Computed values

compound, system, theory, remark, result
amorphous Ga-Zn oxide (Ga:Zn = 1:5), "Zn atom (neighbours O at 1.87, 2.00 and 2.31 Å; H at 1.54 Å; nearest metal Ga at 2.82 Å; 1.54 Å from the defect) at interstitial H (charge -1; as H on metal; nearest metals Zn at 1.5 Å, Zn at 2.0 Å, Zn at 2.7 Å, Zn at 2.8 Å and Zn at 3.0 Å)", HSE06 ΔSCF on r2SCAN geometries, "not checked against measurements; a learned potential made the glass; usually not the lowest form at this charge; without the cell's charged background, about 0.2 eV higher per unit of positive charge", core-electron binding energy shift ΔCEBE of Zn 2p from the Zn mean in the defect-free film 0.17 eV
"amorphous mixed oxide of indium, gallium and zinc in the atomic proportions 3:2:1", "Zn atom (neighbours O at 1.97, 2.02, 2.05, 2.14 and 2.16 Å; nearest metal In at 2.84 Å), defect-free quenched configuration #4", r2SCAN ΔSCF, not checked against measurements; a learned potential made the glass, core-electron binding energy shift ΔCEBE of Zn 2p from the Zn mean in the defect-free film -0.03 eV
a-InGaZnO4, "Zn atom (with a share of the trapped electrons; neighbours O at 2.01, 2.09, 2.30 and 2.31 Å; nearest metal Ga at 2.40 Å; 1.72 Å from the defect) at an O vacancy holding one H (charge -1; as H on metal; the missing O was bonded to 1 In, 1 Ga and 1 Zn; nearest metals Ga at 1.7 Å, Zn at 1.7 Å, In at 2.4 Å, Ga at 2.6 Å and In at 2.9 Å)", HSE06 ΔSCF on r2SCAN geometries, "not checked against measurements; a learned potential made the glass; it may ionize in a larger cell; metals trap two of the electrons, and in HSE06 such forms are almost never as stable as charge +1; without the cell's charged background, about 0.2 eV higher per unit of positive charge", core-electron binding energy shift ΔCEBE of Zn 2p from the Zn mean in the defect-free film -0.38 eV
sphalerite ZnSe, "Sn_Zn center, charge +2, atom: Zn with 4 Se at 2.42 to 2.55 Å, 4.1 Å from the defect", PBEsol ΔSCF on r2SCAN geometries, "such values missed their lab check, which had only other elements", Zn 2p core-level binding energy shift from the defect-free crystal 0.69 eV
amorphous GaZnO_x (Ga/Zn = 1/2), "Zn atom (with a share of the trapped electrons; neighbours O at 1.92, 2.03 and 2.25 Å; nearest metal Ga at 2.37 Å; 2.36 Å from the defect) at interstitial H (charge -1; as a hydroxyl; nearest metals Zn at 2.3 Å, Zn at 2.4 Å, Zn at 2.4 Å, Zn at 2.7 Å and Ga at 2.9 Å)", HSE06 ΔSCF on r2SCAN geometries, "not checked against measurements; a learned potential made the glass; it may ionize in a larger cell; metals trap two of the electrons, and in HSE06 such forms are almost never as stable as charge +1; includes a lasting rearrangement of the glass; without the cell's charged background, about 0.2 eV higher per unit of positive charge", core-electron binding energy shift ΔCEBE of Zn 2p from the Zn mean in the defect-free film -0.27 eV
"amorphous mixed oxide of indium, gallium and zinc in the atomic proportions 1:3:6", "Zn atom (with a share of the trapped electrons; neighbours O at 1.95, 2.01 and 2.04 Å; nearest metal In at 2.60 Å; 4.8 Å from the defect) at interstitial H (charge -1; as a hydroxyl; nearest metals Ga at 2.5 Å, Zn at 2.7 Å, Ga at 2.8 Å, Zn at 2.9 Å and In at 2.9 Å)", HSE06 ΔSCF on r2SCAN geometries, "not checked against measurements; a learned potential made the glass; metals trap two of the electrons, and in HSE06 such forms are almost never as stable as charge +1; includes a lasting rearrangement of the glass; without the cell's charged background, about 0.2 eV higher per unit of positive charge", core-electron binding energy shift ΔCEBE of Zn 2p from the Zn mean in the defect-free film -0.02 eV
"amorphous mixed oxide of indium, gallium and zinc in the atomic proportions 2:1:3", "Zn atom (neighbours O at 1.95, 1.98 and 2.02 Å; H at 1.75 Å; nearest metal Zn at 3.11 Å; 1.75 Å from the defect) at interstitial H (charge -1; as H on metal; nearest metals Zn at 1.7 Å, In at 1.9 Å, Zn at 2.9 Å, Zn at 3.4 Å and Ga at 3.5 Å)", HSE06 ΔSCF on r2SCAN geometries, "not checked against measurements; a learned potential made the glass; usually not the lowest form at this charge; includes a lasting rearrangement of the glass; without the cell's charged background, about 0.2 eV higher per unit of positive charge", core-electron binding energy shift ΔCEBE of Zn 2p from the Zn mean in the defect-free film 0.66 eV
amorphous GaZnO_x (Ga/Zn = 5/1), metal atom (of those within 4 Å) whose 1s level changes most at an O vacancy (charge +2), HSE06 ΔSCF on r2SCAN geometries, "not checked against measurements; a learned potential made the glass; without the cell's charged background, about 0.2 eV higher per unit of positive charge; most sites include a lasting rearrangement of the glass", mean Zn 2p core-level binding-energy shift over 7 Zn sites (relative to the Zn mean in the defect-free film) 0.44 eV; Zn 2p BE shift vs. the defect-free film's Zn mean (lowest of 7 Zn sites) -0.26 eV; XPS binding-energy shift of Zn 2p from the zinc average in the defect-free film (highest value among 7 sites where the probed atom is Zn) 0.89 eV
amorphous In-Zn oxide (In:Zn = 1:2), "Zn atom (with a share of the trapped electrons; neighbours O at 1.95, 2.01 and 2.07 Å; nearest metal Zn at 2.53 Å; 1.65 Å from the defect) at an O vacancy (charge 0; the missing O was bonded to 1 In and 3 Zn; nearest metals Zn at 1.5 Å, Zn at 1.7 Å, Zn at 1.8 Å, In at 2.8 Å and In at 2.9 Å)", LAK ΔSCF on r2SCAN geometries, not checked against measurements; a learned potential made the glass, core-electron binding energy shift ΔCEBE of Zn 2p from the Zn mean in the defect-free film 0.07 eV
amorphous InZnO_x (In/Zn = 1/3), "Zn atom (neighbours O at 1.97, 2.00 and 2.09 Å; H at 1.67 Å; nearest metal Zn at 2.88 Å; 1.67 Å from the defect) at an O vacancy with one H 2.2 Å away (charge -1; as H on metal; the missing O was bonded to 1 In and 3 Zn; the metals nearest to the vacant site are Zn at 1.6 Å, In at 1.9 Å, Zn at 2.1 Å, Zn at 2.2 Å and Zn at 3.2 Å)", LAK ΔSCF on r2SCAN geometries, "not checked against measurements; a learned potential made the glass; the structure isn't a minimum in HSE06; it may ionize in a larger cell; metals trap two of the electrons, and in HSE06 such forms are almost never as stable as charge +1; without the cell's charged background, about 0.2 eV higher per unit of positive charge", core-electron binding energy shift ΔCEBE of Zn 2p from the Zn mean in the defect-free film 0.14 eV
"amorphous mixed oxide of indium, gallium and zinc in the atomic proportions 2:1:2", "Zn atom (neighbours O at 1.89, 2.04 and 2.08 Å; H at 1.64 Å; nearest metal In at 2.79 Å; 1.64 Å from the defect) at interstitial H (charge -1; as H on metal; nearest metals Zn at 1.6 Å, In at 2.1 Å, In at 2.6 Å, In at 3.0 Å and In at 3.4 Å)", HSE06 ΔSCF on r2SCAN geometries, "not checked against measurements; a learned potential made the glass; usually not the lowest form at this charge; without the cell's charged background, about 0.2 eV higher per unit of positive charge", core-electron binding energy shift ΔCEBE of Zn 2p from the Zn mean in the defect-free film -0.06 eV
a-Al2O3 on a-InGaZn4O7, Zn atom (bonded to 3 O at 1.95 to 2.15 Å and 1 C at 2.13 Å; bonded to the added C; 2.0 Å into the amorphous InGaZn4O7 from the interface) at C on O's site with added H (charge 0; spin moment 1 μB; 1.4 Å into the amorphous InGaZn4O7 from the interface) in a stack, r2SCAN ΔSCF on HSE06 geometries, atoms' shifts narrowly missed their lab check; one small model of the interface; the mean of any spin-split line; includes a wider rearrangement of the stack; atoms move off their sites, Zn 2p chemical shift from the average binding energy in the bulk-like region of the amorphous InGaZn4O7 in the absence of the defect 0.14 eV
amorphous InZnO_x (In/Zn = 1/1), "Zn atom (neighbours O at 1.90, 1.92 and 2.01 Å; H at 1.66 Å; nearest metal Zn at 2.98 Å; 1.66 Å from the defect) at an O vacancy holding two H (charge +2; as one H on metal and a hydroxyl; the missing O was bonded to 3 In and 1 Zn; nearest metals Zn at 1.8 Å, In at 2.2 Å, In at 2.3 Å, In at 2.8 Å and In at 3.0 Å)", r2SCAN ΔSCF, "not checked against measurements; a learned potential made the glass; without the cell's charged background, about 0.2 eV higher per unit of positive charge", core-electron binding energy shift ΔCEBE of Zn 2p from the Zn mean in the defect-free film 0.92 eV
"amorphous mixed oxide of indium, gallium and zinc in the atomic proportions 1:2:1", "Zn atom (neighbours O at 1.91, 1.96, 2.04 and 2.05 Å; nearest metal Ga at 2.98 Å; 2.41 Å from the defect) at interstitial H (charge +1; as a hydroxyl; nearest metals Zn at 2.4 Å, Ga at 2.5 Å, In at 2.7 Å, Zn at 2.8 Å and Zn at 2.9 Å)", r2SCAN ΔSCF, "not checked against measurements; a learned potential made the glass; without the cell's charged background, about 0.2 eV higher per unit of positive charge", core-electron binding energy shift ΔCEBE of Zn 2p from the Zn mean in the defect-free film 0.94 eV